Calculated properties

Q: What does HSE06 hybrid DFT give for the MgLaZn2In(100) surface [I-4m2, #119] (4.4 Å thick film)?
A: The work function is 3.44 eV.

Q: What does MS-PBEl give for a sheet of TaMo2S6?
A: The work function is 5.80 eV.

Task: estimate the DFT-LDA result for the (100) surface of TiIn [Pmma] (9.7 Å film).
Answer: work function 4.20 eV

Task: estimate the TM result for the (110) surface of NiAgAl2 [P4/mmm] (12.3 Å film).
Answer: work function 4.58 eV